Computed values

When the ZrSc$_{3}$ (110) surface in P4/mmm (6.8 Å thick) is calculated with r2SCAN meta-GGA, the mean nearest-neighbour distance is 3.077 Å, the distance between the top and bottom atomic planes of the slab is 4.501 Å and the minimum atomic pair distance r$_{min}$ is 2.997 Å.
When the (100) surface of Cs2NiCl5 in I4mm (14.4 Å film) is calculated with GGA-PBEsol, the calculated bandgap is 0.52 eV.
We ran vdW-DF on the (101) surface of Nb2Ru3Al in P4/mmm (11.7 Å film) (remark: doubtful: it includes the strain energy of another functional's geometry) and found that its surface energy σ is 2.55 J/m^2.
When WVS2Te2 in P-6m2 is calculated with r2SCAN+D3(BJ), the a-axis length is 3.366 Å and the lattice constant c is 12.98 Å.
When a neutral gold vacancy in Zn$_{3}$AuCa in C2/c (30-site supercell, all Δμ = 0 relative to the elemental phases) is calculated with r2SCAN+SOC (remark: doubtful: it includes the strain energy of another functional's geometry), the formation energy E$_{f}$ is 1.80 eV.
We ran HSE06 hybrid DFT on the InCaClBr$_{2}$ (100) surface in Cmcm (8.5 Å thick) and found that its ionization energy is 6.13 eV.
When the alpha-sodium metavanadate (110) surface (13.8 Å thick) is calculated with r2SCAN meta-GGA, the E$_{vac}$ − E$_{CBM}$ is 4.04 eV.
When the AgTiZr (110) surface in I4mm (8.7 Å thick) is calculated with DFT-LDA (remark: doubtful: it includes the strain energy of another functional's geometry), the surface energy σ is 1.98 J/m^2.
We ran GGA-PBEsol on As substituting for Te (site 1 of 4) in MgCd7Te8 in Fmm2 (1 in 24) and found that its substitution energy E$_{sub}$ is 1.43 eV.
We ran MACE-MPA-0 (machine-learned potential) on Co$_{2}$Sc$_{2}$Si in Immm and found that its enthalpy of formation is -0.61 eV/atom.
When a neutral arsenic vacancy (site 2 of 3) in Al$_{6}$As$_{5}$Sb in C222 (24-atom supercell) is calculated with r2SCAN meta-GGA, the mean outward displacement of first-shell atoms from the defect site is -0.167 Å and the largest displacement magnitude among host-lattice atoms is 0.523 Å.
We ran GGA-PBEsol on Ni$_{2}$Ac$_{4}$Mg$_{2}$O$_{11}$N in Pm (well-separated dopants) and found that its total magnetic moment per cell is 2 μ_B and its largest local magnetic moment (spin contribution) is 0.522 μ_B.
We ran r2SCAN meta-GGA on an ultrathin sheet of MgB$_{2}$F$_{8}$ in C2/m (1 ML) (remark: doubtful: it includes the strain energy of another functional's geometry) and found that its enthalpy of formation is -3.28 eV/atom.
We ran r2SCAN meta-GGA on an iron substitutional on nickel (next to 9 Ni and 3 Pt) in Ni$_{5}$Pt$_{3}$ in C2/m (sublattice concentration 1/15) and found that its a-axis length is 11.16 Å, its unit-cell parameter b is 2.656 Å, its lattice constant c is 8.773 Å, its average distance from the dopant site to its 12 nearest neighbors is 2.570 Å and its per-atom volume change ΔV/V$_{0}$ is 0.228 %.
When Al$_{9}$NbTi$_{2}$ in I4/mmm is calculated with r2SCAN+SOC, the density of states within about 0.4 eV of the Fermi energy is 0.334 states/eV per atom.
We ran HSE06 hybrid DFT on a gallium substitutional on cadmium in Zn$_{3}$CdSe$_{3}$Te in R3m (sublattice concentration 1/4) and found that its calculated widest DOS gap near the Fermi level E$_{F}$ is 1.442 eV and its calculated energy of the lowest unoccupied state relative to the highest occupied state is 0.000 eV.
When the (010) surface of SrAl2TiO6 in C2/c (11.0 Å film) is calculated with TM, the ionization energy is 6.50 eV.
When Ni$_{15}$MnMg$_{8}$ in R$\bar{3}$m is calculated with r2SCAN meta-GGA, the density of states within about 0.4 eV of the Fermi energy is 0.820 states/eV per atom and the largest local magnetic moment (spin contribution) is 3.498 μ_B.
We ran r2SCAN meta-GGA on the (010) surface of Pb3S2Se in P21/m (12.0 Å film) and found that its calculated bandgap is 1.58 eV.
We ran PET-OMat-S+D3(BJ) (machine-learned potential) on a neutral sulfur vacancy (6-fold site) in Bi$_{2}$Sb$_{2}$S$_{3}$ in R$\bar{3}$m (28-site supercell, all Δμ = 0 relative to the elemental phases) and found that its formation energy E$_{f}$ is 2.16 eV.
When MgAg2SnTeSe3 in Cm is calculated with SevenNet-l3i5 (machine-learned potential), the average volume per atom is 29.8 Å³ per atom.
We ran HSE06 hybrid DFT on the AlCu$_{4}$ (001) surface in P2$_{1}$/m (12.7 Å thick) (remark: doubtful: it includes the strain energy of another functional's geometry) and found that its surface energy σ is 1.61 J/m^2.
We ran r2SCAN meta-GGA on CuPdHf$_{4}$ in P4/mmm and found that its enthalpy of formation is -0.33 eV/atom.
We ran r2SCAN meta-GGA on I substituting for Cl in Cs2CdSnCl6 in Fm-3m (1 in 18) and found that its a-axis length is 10.91 Å, its average distance from the dopant site to its 2 nearest neighbors is 3.004 Å and its per-atom volume change ΔV/V$_{0}$ is 2.478 %.
We ran r2SCAN+SOC on Cd substituting for Ag in KAgSe in P4/nmm (1 in 8) and found that its substitution energy E$_{sub}$ is 0.43 eV.
We ran r2SCAN meta-GGA on a gold substitutional on cobalt in CoIrTi$_{2}$ in R$\bar{3}$m (sublattice concentration 1/8) and found that its a-axis length is 4.341 Å, its lattice constant c is 10.64 Å, its average distance from the dopant site to its 8 nearest neighbors is 2.728 Å and its per-atom volume change ΔV/V$_{0}$ is 1.586 %.
We ran HSE06 hybrid DFT on SnHfO$_{4}$ in Cmmm and found that its a-axis length is 6.827 Å, its unit-cell parameter b is 6.773 Å, its lattice constant c is 3.199 Å, its mass density is 8.110 g/cm^3, its mean nearest-neighbour distance is 2.067 Å and its average distance from Hf to its 6 nearest neighbors is 2.084 Å.
When the Al$_{4}$AgNi$_{3}$ (110) surface in P4/mmm (4.1 Å thick) is calculated with r2SCAN meta-GGA (remark: doubtful), the density of states within about 0.2 eV of the Fermi energy is 0.439 states/eV per atom.
We ran GGA-PBEsol on a tin substitutional on germanium in Ti$_{3}$Ge in I4/mmm (sublattice concentration 1/9) and found that its substitution energy E$_{sub}$ is 0.57 eV.
We ran GGA-PBEsol on the Pd$_{2}$Pt$_{3}$Ba$_{8}$ (110) surface in C2/m (15.3 Å thick) (remark: doubtful: the differences between the cells may be largely numerical noise or rounding) and found that its E$_{vac}$ − E$_{F}$ is 2.28 eV.
We ran GGA-PBEsol on Al$_{2}$S$_{2}$Se in I4$_{1}$md and found that its average volume per atom is 24.0 Å³ per atom.
When the B$_{4}$P$_{2}$AsSb (010) surface in Cm (6.7 Å thick) is calculated with HSE06 hybrid DFT, the mean nearest-neighbour distance is 1.969 Å, the distance between the top and bottom atomic planes of the slab is 5.817 Å and the minimum atomic pair distance r$_{min}$ is 1.897 Å.